Simulation summary

[WC] MoS2, two-dimensional structure: ionisation energy = 6.0 eV